Crystal	Symmetry	System	Theory	Remark	Result
monoclinic yttrium orthoniobate	#4	-	PW91	-	hole effective mass (harmonic mean over directions) 2.041 m₀
lead diiodide	-	free-standing 2D crystal, bilayer, 180° twist, I above subsurface I	revPBE+D3	-	calculated band-gap energy 2.55 eV
orthorhombic TiGaAl₂Sb₂As₂	#25	4/4 superlattice	r²SCAN	-	max. atomic spin moment ms 0.901 μB
monoclinic ordered GeS₀.₅Se₀.₅	#8	-	LAK	doubtful: it includes the strain energy of another functional's geometry	ΔHf -0.03 eV/atom
VMoSSeTe2	P3m1	2 + 2 superlattice	HSE	-	max. atomic spin moment ms 1.167 μB
monoclinic cesium potassium cadmium antimonide (CsK₃Cd₄Sb₄)	#10	-	PET-MAD-S 1.6+D3(BJ) (machine-learned potential)	-	bulk elastic modulus 25 GPa
Ti₂Te₂P	-	free-standing 2D crystal, 2L, θ = 180°, Te atop P	DFT-LDA	-	workfunction 5.20 eV
orthorhombic niobium tungsten rhenium phosphide (NbWRe₂P₄)	#25	1/1 superlattice	PET-OMAD-S (machine-learned potential)	-	Hill-averaged shear modulus GH 87.60 GPa; Young's modulus (Voigt–Reuss–Hill average) 232.4 GPa
monoclinic Sn₂Ge₂SSe₂Te	#6	2/2 superlattice	DFT-LDA	-	ΔHf -0.28 eV/atom
trigonal copper indium gallium oxide (Cu₂InGaO₄)	#164	1/1 superlattice	MACE-MPA-0 (machine-learned potential)	-	bulk elastic modulus 129 GPa
orthorhombic scandium tantalum niobium oxide (Sc₂TaNbO₈)	#65	1/1 superlattice	r²SCAN	-	ΔHf -3.37 eV/atom
Bi₂Se₂Te	-	free-standing 2D crystal, bilayer, 180° twist, Se on top of Se	r2SCAN+D3(BJ)	-	bilayer binding energy 0.172 J/m^2